{"formula": "orthorhombic TiSi2P2SeS", "sg": "Pnma, orthorhombic", "xc": "DFT-r2SCAN", "modulus of rigidity (G) [GPa]": 23, "Young's modulus of elasticity [GPa]": 54}
{"formula": "tetragonal Re2Mo3Ba3Rb2O20", "sg": "I-4, tetragonal", "xc": "DFT-r2SCAN", "modulus of rigidity (G) [GPa]": 15, "Young's modulus of elasticity [GPa]": 39}
{"formula": "trigonal thorium titanate (ThTi2O6)", "sg": "P-31m, trigonal", "xc": "DFT-r2SCAN", "modulus of rigidity (G) [GPa]": 70, "Young's modulus of elasticity [GPa]": 188}
{"formula": "tetragonal TiCo16Zn15S32", "sg": "P-4, tetragonal", "xc": "DFT-r2SCAN", "modulus of rigidity (G) [GPa]": 34, "Young's modulus of elasticity [GPa]": 88}
{"formula": "tetragonal Pt5CoCaSb", "sg": "P4/mmm, tetragonal", "xc": "DFT-r2SCAN", "modulus of rigidity (G) [GPa]": 67, "Young's modulus of elasticity [GPa]": 176}
{"formula": "rhombohedral Al4Pt2Na", "sg": "R-3m, rhombohedral", "xc": "DFT-PBEsol", "modulus of rigidity (G) [GPa]": 36, "Young's modulus of elasticity [GPa]": 85}
{"formula": "inverse spinel nickel(II) aluminate", "sg": "P4_122, tetragonal", "xc": "r2SCAN+U", "modulus of rigidity (G) [GPa]": 121, "Young's modulus of elasticity [GPa]": 308}
{"formula": "triclinic Ti2HfCr3In2Tl4Se16", "sg": "P-1, triclinic", "xc": "DFT-r2SCAN", "modulus of rigidity (G) [GPa]": 14, "Young's modulus of elasticity [GPa]": 36}
{"formula": "rhombohedral Sr6YAlB6O18", "sg": "R-3, rhombohedral", "xc": "DFT-r2SCAN", "modulus of rigidity (G) [GPa]": 50, "Young's modulus of elasticity [GPa]": 128}
{"formula": "hexagonal TlTa36Si17C18", "sg": "P-6m2, hexagonal", "xc": "DFT-r2SCAN", "modulus of rigidity (G) [GPa]": 118, "Young's modulus of elasticity [GPa]": 303}
{"formula": "ilmenite-type MgGeO3", "sg": "R-3", "xc": "DFT-r2SCAN", "modulus of rigidity (G) [GPa]": 108, "Young's modulus of elasticity [GPa]": 271}
{"formula": "Rb2ThO3", "sg": "C2/m", "xc": "r2SCAN+rVV10", "modulus of rigidity (G) [GPa]": 29, "Young's modulus of elasticity [GPa]": 75}
{"formula": "MgGaP12ON21", "sg": "P21/m", "xc": "r2SCAN+rVV10", "modulus of rigidity (G) [GPa]": 118, "Young's modulus of elasticity [GPa]": 284}
{"formula": "MgNbO3", "sg": "P-3c1", "xc": "DFT-r2SCAN", "modulus of rigidity (G) [GPa]": 103, "Young's modulus of elasticity [GPa]": 260}
{"formula": "monoclinic V5TaTl2O16", "sg": "Pm, monoclinic", "xc": "DFT-r2SCAN", "modulus of rigidity (G) [GPa]": 13, "Young's modulus of elasticity [GPa]": 33}
{"formula": "tetragonal Pt2Ni4Ta3", "sg": "I4/mmm, tetragonal", "xc": "DFT-r2SCAN", "modulus of rigidity (G) [GPa]": 77, "Young's modulus of elasticity [GPa]": 210}
{"formula": "cubic OsRuSi2", "sg": "Fm-3m, cubic", "xc": "DFT-r2SCAN", "modulus of rigidity (G) [GPa]": 135, "Young's modulus of elasticity [GPa]": 352}
{"formula": "orthorhombic ZrBe4N4", "sg": "Cmcm, orthorhombic", "xc": "DFT-r2SCAN", "modulus of rigidity (G) [GPa]": 120, "Young's modulus of elasticity [GPa]": 300}
{"formula": "monoclinic Sb2SiO5", "sg": "P2_1/c, monoclinic", "xc": "DFT-r2SCAN", "modulus of rigidity (G) [GPa]": 7, "Young's modulus of elasticity [GPa]": 17}
{"formula": "orthorhombic Ta7N9", "sg": "Immm, orthorhombic", "xc": "DFT-r2SCAN", "modulus of rigidity (G) [GPa]": 157, "Young's modulus of elasticity [GPa]": 398}
{"formula": "rhombohedral CsZr6C4Bi3", "sg": "R-3m, rhombohedral", "xc": "DFT-r2SCAN", "modulus of rigidity (G) [GPa]": 36, "Young's modulus of elasticity [GPa]": 90}
{"formula": "monoclinic TaLiSiO5", "sg": "P2_1/c, monoclinic", "xc": "DFT-r2SCAN", "modulus of rigidity (G) [GPa]": 66, "Young's modulus of elasticity [GPa]": 171}
{"formula": "monoclinic SbP4", "sg": "C2/m, monoclinic", "xc": "r2SCAN+rVV10", "modulus of rigidity (G) [GPa]": 19, "Young's modulus of elasticity [GPa]": 48}
{"formula": "rhombohedral Pt4ThK", "sg": "R32, rhombohedral", "xc": "DFT-r2SCAN", "modulus of rigidity (G) [GPa]": 24, "Young's modulus of elasticity [GPa]": 64}
{"formula": "CuMoO4", "sg": "C2/c", "xc": "r2SCAN+U", "modulus of rigidity (G) [GPa]": 8, "Young's modulus of elasticity [GPa]": 15}
{"formula": "cubic InTlNi6N2", "sg": "Fm-3m, cubic", "xc": "DFT-r2SCAN", "modulus of rigidity (G) [GPa]": 66, "Young's modulus of elasticity [GPa]": 179}
{"formula": "triclinic Ti3CoLa3SrO12", "sg": "P1, triclinic", "xc": "DFT-r2SCAN", "modulus of rigidity (G) [GPa]": 81, "Young's modulus of elasticity [GPa]": 211}
{"formula": "cubic potassium fluoride (KF)", "sg": "Fm-3m, cubic", "xc": "DFT-PBEsol", "modulus of rigidity (G) [GPa]": 18, "Young's modulus of elasticity [GPa]": 46, "observed": "shear modulus 16.41 GPa (rock salt, 300 K, Hill average of single-crystal constants, ultrasonic pulse), Young's modulus 41 GPa"}
{"formula": "Mg6Cu7", "sg": "R-3m", "xc": "DFT-r2SCAN", "modulus of rigidity (G) [GPa]": 32, "Young's modulus of elasticity [GPa]": 86}
{"formula": "tetragonal Cd2Nd2Ba2H", "sg": "I4/mmm, tetragonal", "xc": "r2SCAN+rVV10", "modulus of rigidity (G) [GPa]": 14, "Young's modulus of elasticity [GPa]": 37}
{"formula": "Ba5Ta2O10", "sg": "Ama2", "xc": "DFT-r2SCAN", "modulus of rigidity (G) [GPa]": 32, "Young's modulus of elasticity [GPa]": 85}
{"formula": "orthorhombic lithium gallium diselenide", "xc": "r2SCAN+rVV10", "modulus of rigidity (G) [GPa]": 19, "Young's modulus of elasticity [GPa]": 50}